Within r²SCAN with HSE06's shift, a-GeTeSeS (atomic ratio Ge:Te:Se:S = 40:10:5:45) (remark: a learned potential made the glass) is found to have an index of refraction at 1550 nm of 2.716.
Within r²SCAN, a-Si$_{27.7}$K$_{11.3}$O$_{61}$ (remark: a learned potential made the glass) is found to have a static relative permittivity ε$_{r}$ of 5.72.
a-Ti$_{17.5}$La$_{10.5}$Hf$_{7}$O$_{64.9}$ was studied in r²SCAN (remark: a learned potential made the glass), where its static relative permittivity ε$_{r}$ equals 26.7.
a-SiAsSe (atomic ratio Si:As:Se = 45:25:30) was studied in r²SCAN with HSE06's shift (remark: a learned potential made the glass; this method failed a lab check: Tauc gap, between like materials), where its computed E$_{Tauc}$ equals 1.63 eV.
Within r²SCAN with HSE06's shift, a-SiB$_{0.314}$C$_{1.314}$N$_{0.229}$ (mass density 2.866 g cm⁻³) (remark: a learned potential made the glass; this method failed a lab check: refractive index) is found to have an index of refraction at 633 nm of 2.938.
a-Si$_{35.8}$O$_{49.4}$N$_{14.8}$ was studied in r²SCAN+rVV10 (remark: a learned potential made the glass), where its ρ equals 2.485 g/cm³, its E-modulus equals 107 GPa, its mean cation coordination number equals 3.98, its average distance between bonded atoms equals 1.657 Å and its ΔE$_{f}$ equals -2.43 eV atom⁻¹.
a-GeSe (atomic ratio Ge:Se = 41:59) was studied in r²SCAN with HSE06's shift (remark: a learned potential made the glass; this method failed a lab check: Tauc gap, between like materials), where its computed E$_{Tauc}$ equals 1.26 eV.
Within r²SCAN with HSE06's shift, amorphous Ge30Si5S45Te20 (remark: a learned potential made the glass; this method failed a lab check: Tauc gap, between like materials) is found to have a computed E$_{Tauc}$ of 0.780 eV.
a-GeSiTeS (atomic ratio Ge:Si:Te:S = 5:5:70:20) was studied in r²SCAN+rVV10 (remark: a learned potential made the glass), where its ρ equals 4.871 g/cm³, its E-modulus equals 18.3 GPa, its average coordination number Z equals 2.32, its average distance between bonded atoms equals 2.607 Å and its ΔE$_{f}$ equals -0.0392 eV atom⁻¹.
Within r²SCAN with HSE06's shift, amorphous Ta52Bi30Te18 oxide (remark: a learned potential made the glass) is found to have a computed E$_{Tauc}$ of 4.06 eV and an index of refraction at 633 nm of 2.161.
Within r²SCAN with HSE06's shift, a-AgSiS (atomic ratio Ag:Si:S = 20:24:56) (remark: a learned potential made the glass; this method failed a lab check: Tauc gap, between like materials) is found to have a computed E$_{Tauc}$ of 2.83 eV.
amorphous In31Zn26Ge23W20 oxide was studied in r²SCAN+rVV10 (remark: a learned potential made the glass), where its ρ equals 6.006 g/cm³, its E-modulus equals 72.2 GPa, its mean cation coordination number equals 4.97, its average distance between bonded atoms equals 1.975 Å and its ΔE$_{f}$ equals -1.88 eV atom⁻¹.
a-Si$_{33}$Al$_{5.4}$O$_{37}$N$_{24.7}$ was studied in r²SCAN+rVV10 (remark: a learned potential made the glass), where its ρ equals 2.708 g/cm³, its E-modulus equals 148 GPa, its mean cation coordination number equals 4.03, its average distance between bonded atoms equals 1.700 Å and its ΔE$_{f}$ equals -2.14 eV atom⁻¹.
Within r²SCAN+rVV10, a-In$_{17.7}$Si$_{9.5}$W$_{6.8}$O$_{66}$ (remark: a learned potential made the glass) is found to have a ρ of 5.604 g/cm³, an E-modulus of 71.3 GPa, a mean cation coordination number of 5.03, an average distance between bonded atoms of 1.972 Å and a ΔE$_{f}$ of -2.23 eV atom⁻¹.
Within r²SCAN, a-Si$_{36.3}$Al$_{3.6}$O$_{24}$N$_{36}$ (remark: a learned potential made the glass) is found to have a static relative permittivity ε$_{r}$ of 7.33.
Within r²SCAN+rVV10, amorphous Hf86Si14 oxynitride with 50% N (remark: a learned potential made the glass) is found to have a ρ of 9.259 g/cm³, an E-modulus of 160 GPa, a mean cation coordination number of 5.70, an average distance between bonded atoms of 2.097 Å and a ΔE$_{f}$ of -2.60 eV atom⁻¹.
Within r²SCAN, a-Al$_{19.7}$Si$_{12.3}$B$_{9}$O$_{41.9}$N$_{17.1}$ (remark: a learned potential made the glass) is found to have a static relative permittivity ε$_{r}$ of 7.66.
Within r²SCAN with HSE06's shift, a-SiBN:H (10 at.% Si, 20 at.% B, 30 at.% N and 40 at.% H, mass density 2.261 g cm⁻³) (remark: a learned potential made the glass; this method failed a lab check: refractive index) is found to have an index of refraction at 633 nm of 2.036.
amorphous Si60Ca31Zn9 oxide was studied in r²SCAN (remark: a learned potential made the glass), where its static relative permittivity ε$_{r}$ equals 7.26.
a-Al$_{16.6}$Mg$_{14.8}$Si$_{9.6}$O$_{59}$ was studied in r²SCAN (remark: a learned potential made the glass), where its formation energy E$_{f}$ equals -2.998 eV atom⁻¹.
Within r²SCAN, amorphous CoFeSiB alloy (atomic ratio Co:Fe:Si:B = 53:24:5:18) (remark: a learned potential made the glass) is found to have a ρ of 7.841 g/cm³, an average coordination number Z of 12.2, an average distance between bonded atoms of 2.436 Å and a ΔE$_{f}$ of -0.0172 eV atom⁻¹.
a-Hf$_{24.1}$Si$_{3.6}$Ti$_{3.6}$Ta$_{1.7}$O$_{66.9}$ was studied in r²SCAN with HSE06's shift (remark: a learned potential made the glass), where its computed E$_{Tauc}$ equals 4.35 eV and its index of refraction at 633 nm equals 2.055.
amorphous Ge40Te36Se24 was studied in r²SCAN with HSE06's shift (remark: a learned potential made the glass; this method failed a lab check: Tauc gap, between like materials), where its computed E$_{Tauc}$ equals 0.534 eV.
a-Zn$_{38.1}$Al$_{9.5}$O$_{52.4}$ was studied in r²SCAN+rVV10 (remark: a learned potential made the glass), where its ρ equals 4.965 g/cm³, its E-modulus equals 94.5 GPa, its mean cation coordination number equals 4.14, its average distance between bonded atoms equals 1.939 Å and its ΔE$_{f}$ equals -1.93 eV atom⁻¹.
Within r²SCAN+rVV10, a-BCN:H (27 at.% B, 29 at.% C, 23 at.% N and 21 at.% H, mass density 2.396 g cm⁻³) (remark: a learned potential made the glass) is found to have an E-modulus of 247 GPa, an average coordination number Z of 3.38, an average distance between bonded atoms of 1.492 Å, a ΔE$_{f}$ of -0.244 eV atom⁻¹ and a pressure P of 9.8 GPa.
Within r²SCAN+rVV10, melt-quenched amorphous 29Y<sub>2</sub>O<sub>3</sub>–23.7B<sub>2</sub>O<sub>3</sub>–47.3SiO<sub>2</sub> (mol%) (remark: a learned potential made the glass) is found to have a ρ of 3.562 g/cm³, an E-modulus of 77.6 GPa, a mean cation coordination number of 4.78, an average distance between bonded atoms of 1.957 Å and a ΔE$_{f}$ of -3.21 eV atom⁻¹.
a-GeSe (atomic ratio Ge:Se = 9:91) was studied in r²SCAN with HSE06's shift (remark: a learned potential made the glass; this method failed a lab check: Tauc gap, between like materials), where its computed E$_{Tauc}$ equals 1.56 eV.
amorphous B56Y24Si20 oxide was studied in r²SCAN with HSE06's shift (remark: a learned potential made the glass), where its computed E$_{Tauc}$ equals 6.75 eV and its index of refraction at 633 nm equals 1.656.
Within r²SCAN, amorphous FeNbB alloy (atomic ratio Fe:Nb:B = 74:12:14) (remark: a learned potential made the glass) is found to have a ρ of 7.642 g/cm³, an average coordination number Z of 12.4, an average distance between bonded atoms of 2.561 Å and a ΔE$_{f}$ of 0.0627 eV atom⁻¹.
Within r²SCAN+rVV10, amorphous Si59B34Zr7 oxide (remark: a learned potential made the glass) is found to have a ρ of 2.364 g/cm³, an E-modulus of 52.4 GPa, a mean cation coordination number of 3.75, an average distance between bonded atoms of 1.589 Å and a ΔE$_{f}$ of -2.87 eV atom⁻¹.
Within r²SCAN, amorphous FeSiB alloy (atomic ratio Fe:Si:B = 85:5:10) (remark: a learned potential made the glass) is found to have a ρ of 7.332 g/cm³, an average coordination number Z of 12.4, an average distance between bonded atoms of 2.523 Å and a ΔE$_{f}$ of 0.0443 eV atom⁻¹.
amorphous Sb8S50Te42 was studied in r²SCAN+rVV10 (remark: a learned potential made the glass), where its ρ equals 4.335 g/cm³, its E-modulus equals 17.8 GPa, its average distance between bonded atoms equals 2.510 Å and its ΔE$_{f}$ equals 0.0752 eV atom⁻¹.